## carborundum (SiC) in P6₃mc, arsenic on the silicon sublattice at a threading edge dislocation with b = 1/3⟨11-20⟩, 4H crystal, dislocation running along [0001], b = 1/3⟨11-20⟩, plane of glide (11̄00), energetically preferred core of those found, line coverage of one defect per 10.1 Å
r²SCAN results
remark: this method missed its lab check in Si; may not be converged with the cell's size; a better reconstructed core would probably bind less
binding energy to the dislocation (positive = attractive) at a Fermi level 0.69 eV above the VBM: 1.25 eV
binding energy to the dislocation (positive = attractive) at a Fermi level 1.38 eV above the VBM: 2.02 eV

## indium monophosphide (InP) in F4̄3m, substitutional Sb on the P site at the In-core 30° Shockley partial, Burgers vector 1/6⟨112⟩, line along ⟨110⟩, glide plane (111), core structure: glide set, with its core atoms paired along the line, one defect per 16.7 Å of line
r²SCAN results
remark: this method missed its lab check in Si
binding energy to the dislocation in charge state 0 (positive = attractive): 0.33 eV

## gallium monoarsenide (GaAs) in F4̄3m, beryllium on the gallium sublattice at the Ga-core Lomer dislocation, Burgers vector 1/2⟨110⟩, line along ⟨110⟩, glide plane (001), core structure: 5/7 ring, one defect per 16.0 Å of line
HSE06 on r2SCAN geometries results
remark: the same calculation in r2SCAN missed its lab check in Si; may be much too strong, as the cell's other dislocations add to the shear; includes the potential of a charged line, which depends on the cell; the crystal between the cell's cores is strongly sheared
binding energy to the dislocation (positive = attractive) at a Fermi level 0.28 eV above the VBM: 0.48 eV
binding energy to the dislocation (positive = attractive) at a Fermi level 0.69 eV above the VBM: -0.06 eV

## elemental silicon (Si) in Fd3̄m, Ta substituting for Si at the interstitial-type Frank partial, Burgers vector 1/3⟨111⟩, line along ⟨110⟩, fault plane (111), core structure: 5/7 ring, with every atom fourfold, one defect per 15.4 Å of line
r²SCAN results
remark: this method missed its lab check
binding energy to the dislocation (positive = attractive) at a Fermi level 0.16 eV above the VBM: 2.13 eV
binding energy to the dislocation (positive = attractive) at a Fermi level 0.42 eV above the VBM: 2.13 eV